Task: estimate the r2SCAN meta-GGA result for Sc3RhGa2(110) surface [#123] (4.6 Å film).
Answer: calculated bandgap 0.00 eV

Task: estimate the r2SCAN meta-GGA result for Y5ZrN6 [C2/m].
Answer: volume 14.1 Å³ per atom

Task: estimate the HSE06 hybrid DFT result for Pb substituting for In in Ag7In [Fm-3m] (1 in 4) (remark: doubtful).
Answer: energy of substitution 0.71 eV

Task: estimate the HSE06 hybrid DFT result for W on the Ta site (8-fold site) in Ta4Al3 [#191] (1 in 16).
Answer: energy of substitution 0.66 eV

Task: estimate the HSE06 hybrid DFT result for Cu2GeSe2Te(100) surface [#44] (4.0 Å film) (remark: doubtful: this k-mesh is coarse for a metal).
Answer: E_vac − E_VBM 5.34 eV

Task: estimate the r2SCAN meta-GGA result for Ge on the Sn site (8-fold site) in Y2Sc4Sn3O2 [#139] (1 in 9).
Answer: energy of substitution -0.57 eV

Q: What does r2SCAN meta-GGA give for a neutral Al monovacancy (site 1 of 2) in ordered In0.75Al0.25N [#6] (32-atom cell)?
A: The total spin magnetic moment of the cell is 3 μB and the maximum site-projected spin moment is 0.703 μB.

Q: What does r2SCAN+rVV10 give for Co2PdSi2(100) surface [#127] (13.2 Å film)?
A: The calculated bandgap is 0.00 eV.

Q: What does mTASK give for Al on the Pb site in alpha-PbO2 [#60] (1 in 8)?
A: The total spin magnetic moment of the cell is 1 μB and the maximum site-projected spin moment is 0.494 μB.

Task: estimate the DFT (PBEsol) result for Co3Pd2Ni3(11-20) surface [#160] (3.8 Å film).
Answer: calculated bandgap 0.00 eV

Task: estimate the HISS result for Fe3Co2Ni(11-20) surface [#156] (3.7 Å film) (remark: not the ground state; doubtful: the cells may be in different spin or electronic states, so their differences needn't come from the stated change).
Answer: density of states within about 0.2 eV of the Fermi energy 0.102 states/eV per atom and spin polarization P close to the Fermi level 90.81 %

Task: estimate the WC result for RuPt(110) surface [#129] (5.7 Å film).
Answer: calculated bandgap 0.00 eV

Q: What does DFT (PBEsol) give for ZrFeOs2B2 [Cmmm]?
A: The volume is 11.9 Å³ per atom.

Q: What does r2SCAN+SOC give for a neutral W monovacancy in WMo5N6 [#155] (48-atom cell)?
A: The density of states within about 0.4 eV of the Fermi energy is 0.489 states/eV per atom.

Task: estimate the r2SCAN meta-GGA result for YIr2P2(100) surface [#129] (4.1 Å film).
Answer: E_surf 1.42 J m⁻²

Q: What does r2SCAN+D3(BJ)-ATM give for Ba on the Na site in NaC [#71] (1 in 16)?
A: The energy of substitution is 0.87 eV.

Task: estimate the DFT (PBEsol) result for Zr4NiGa [#124].
Answer: volume 18.8 Å³ per atom

Q: What does HLE17 give for the (11-20) surface of Ag2PdSn [P-6m2] (6.0 Å film)?
A: The workfunction is 4.83 eV.

Task: estimate the DFT (PBEsol) result for Ca2ZrSnS6 [#14].
Answer: effective mass of electrons 0.49 m_e

Q: What does MACE-MPA-0 (machine-learned potential) give for Ag substituting for Ni in Pt2NiZn [P4/mmm] (1 in 8)?
A: The energy of substitution is 0.44 eV.

Task: estimate the r2SCAN+D3(BJ) result for a sheet of BiSBr [P21/m] (3 layers).
Answer: cleavage energy Ecl 0.24 J m⁻²

Task: estimate the SOGGA result for Hf3MoC2Si2 [P3m1].
Answer: density of states within about 0.4 eV of the Fermi energy 0.304 states/eV per atom

Task: estimate the r2SCAN meta-GGA result for CoNi3Cu4 [#115].
Answer: cell parameter a 3.559 Å and c-axis lattice parameter 6.973 Å

Task: estimate the DFT (PBEsol) result for ordered Mg0.25Cd0.75Se0.25Te0.75(11-20) surface [#156] (11.3 Å film).
Answer: E_vac − E_VBM 5.50 eV

Task: estimate the HSE06 hybrid DFT result for BaSr3Zn2 [P4mm].
Answer: density of states within about 0.2 eV of the Fermi energy 0.721 states/eV per atom

Task: estimate the PET-MAD-S 1.6 (machine-learned potential) result for Pt on the Mg site in chalcopyrite MgGeAs2 (1 in 8).
Answer: energy of substitution 1.43 eV

Q: What does HSE06 hybrid DFT give for neutral antisite Sc on the Sn sublattice in Mg2ScSn [#123] (32-atom cell, from the pure elements) (remark: doubtful: it includes the strain energy of another functional's geometry)?
A: The defect formation enthalpy ΔHf is 2.69 eV.

Q: What does AM05 give for Sr substituting for La in Mg9LaY2 [R-3m] (1 in 4) (remark: doubtful: it includes the strain energy of another functional's geometry)?
A: The energy of substitution is -0.04 eV.

Q: What does HSE06 hybrid DFT give for AgAlSTe [Cc]?
A: The B0 is 53 GPa.

Q: What does vdW-DF-C09 give for ordered In0.25Ga0.75P0.5As0.5 [#156]?
A: The calculated maximum bandgap in the neighbourhood of the Fermi energy is 0.566 eV and the calculated energy separation between the highest filled and lowest empty states is 0.566 eV.

Task: estimate the r2SCAN meta-GGA result for YIr3B2 [#191].
Answer: C33 361.2 GPa, C44 135.9 GPa, ν_VRH 0.275, polycrystalline longitudinal elastic wave velocity vl 5.619 km/s, polycrystalline transverse sound velocity 3.132 km/s and θD from elastic constants 437.5 K

Task: estimate the DFT (PBEsol) result for Zr2FeSi2(100) surface [#127] (12.3 Å film).
Answer: density of states within about 0.2 eV of the Fermi energy 0.686 states/eV per atom